SrZrRhAl [F-43m, #216] | GGA-PBEsol | shear modulus (Hill average) 20.10 GPa | Young's modulus (Hill average) 56.49 GPa | elastic constant C11 140.1 GPa | elastic constant C12 78.67 GPa | elastic constant C44 15.05 GPa
Li3Ag2AuF6 [C2/m, #12] | GGA-PBEsol | shear modulus (Hill average) 21.13 GPa | Young's modulus (Hill average) 57.15 GPa | Poisson's ratio (Hill average) 0.352 | longitudinal speed of sound in a polycrystal 3.799 km/s | transverse speed of sound in a polycrystal 1.813 km/s